DFT results

When SrBaCs2Cl6 (P4/m, no. 83) is calculated with PET-OMat-S+D3(BJ) (machine-learned potential) (remark: doubtful: the cell and its end members may not have kept one structure), the energy of mixing ΔE_mix (reference states: CsSrCl3 and CsBaCl3, both in space group P4/mbm) is 4.716 meV per atom.